r2SCAN-D4//ωB97X-D3(BJ) gives the gas-phase dissociative ionization e⁻ + Hacac → CH3C(O)CHC(CH2)OH + H⁺ + 2 e⁻ (parent molecule: acetylacetone (enol)) a thermochemical threshold at 0 K of 17.28 eV.
B2GP-PLYP-D3(BJ)//ωB97X-D3(BJ) predicts that the gas-phase dissociative ionization e⁻ + PGMEA → CH3OCH2CH(O)CH3⁺ (rearranged) + CH3CO + 2 e⁻ (parent molecule: 1-methoxy-2-propyl acetate) (remark: this method's mean absolute error is over its lab check's limit) has a thermochemical threshold at 0 K of 9.84 eV.
PBE0-D3(BJ)//ωB97X-D3(BJ) predicts that the gas-phase dissociative electron attachment e⁻ + BH(OiPr) → B(OiPr) + H⁻ (remark: not checked against measurements) has a thermochemical threshold at 0 K of 1.92 eV.
ωB97M-V//ωB97X-D3(BJ) predicts that the gas-phase dissociative electron attachment e⁻ + CoCp(C2H4)2 → CoCp(C2H4)⁻ + C2H4 (remark: not checked against measurements; the double hybrid and the other functionals disagree) has a thermochemical threshold at 0 K of -0.09 eV.
CCSD(T)//ωB97X-D3(BJ) gives the gas-phase dissociative ionization e⁻ + FeI(CO)2 → FeI(CO) + CO⁺ + 2 e⁻ (remark: not checked against measurements) a thermochemical threshold at 0 K of 14.74 eV.
r2SCAN-D4//ωB97X-D3(BJ) gives electron-impact ion-pair formation from gas-phase SeOF<sub>2</sub> giving SeF<sub>2</sub>⁺ and O⁻ (remark: not checked against measurements) a thermochemical threshold at 0 K of 12.95 eV.
PBE0-D3(BJ)//ωB97X-D3(BJ) gives the gas-phase dissociative electron attachment e⁻ + Hf(MeCp)2Me(OMe) → Hf(MeCp)Me(OMe)⁻ + MeCp (remark: not checked against measurements) a thermochemical threshold at 0 K of 3.81 eV.
r2SCAN-D4//ωB97X-D3(BJ) gives the gas-phase dissociative electron attachment e⁻ + WF5(NHtBu) → WF5⁻ + NHtBu (remark: not checked against measurements) a thermochemical threshold at 0 K of 1.29 eV.
PBE0-D3(BJ)//ωB97X-D3(BJ) gives the reaction ZrF<sub>4</sub>(OH<sub>2</sub>)(g) + e⁻ → ZrF<sub>4</sub>⁻(g) + H<sub>2</sub>O⁺(g) + e⁻ (remark: not checked against measurements) a thermochemical threshold at 0 K of 12.50 eV.
B2GP-PLYP-D3(BJ)//ωB97X-D3(BJ) predicts that the loss of Br⁻ from GaBr<sub>3</sub>(C<sub>2</sub>H<sub>4</sub>) on gas-phase electron attachment to leave neutral GaBr<sub>2</sub>(C<sub>2</sub>H<sub>4</sub>) (remark: not checked against measurements) has a thermochemical threshold at 0 K of 0.31 eV.
r2SCAN-D4//ωB97X-D3(BJ) predicts that the gas-phase dissociative ionization e⁻ + ZnH(SMe) → Zn(SMe)⁺ + H + 2 e⁻ (remark: not checked against measurements) has a thermochemical threshold at 0 K of 11.15 eV.
r2SCAN-D4//ωB97X-D3(BJ) predicts that the gas-phase dissociative electron attachment e⁻ + Cu(NHMe) → Cu + NHMe⁻ (remark: not checked against measurements) has a thermochemical threshold at 0 K of 1.92 eV.
PBE0-D3(BJ)//ωB97X-D3(BJ) gives the gas-phase ion-pair formation e⁻ + PdH(acac) → Pd(acac)⁺ + H⁻ + e⁻ (acac: acetylacetonato) (remark: not checked against measurements) a thermochemical threshold at 0 K of 9.03 eV.
CCSD(T)//ωB97X-D3(BJ) predicts that the gas-phase dissociative ionization e⁻ + SiHMeCl → SiHMe + Cl⁺ + 2 e⁻ (remark: not checked against measurements) has a thermochemical threshold at 0 K of 16.59 eV.
B2GP-PLYP-D3(BJ)//ωB97X-D3(BJ) predicts that the gas-phase dissociative ionization e⁻ + Nb(OH)3 → Nb(OH)2 + OH⁺ + 2 e⁻ (remark: not checked against measurements; a ground state's spin is unsure) has a thermochemical threshold at 0 K of 17.46 eV.
ωB97M-V//ωB97X-D3(BJ) predicts that the gas-phase dissociative electron attachment e⁻ + n-C4F9 → CF3CF2CF2CF⁻ + F (parent molecule: nonafluorobutyl radical) (remark: not checked against measurements) has a thermochemical threshold at 0 K of 2.61 eV.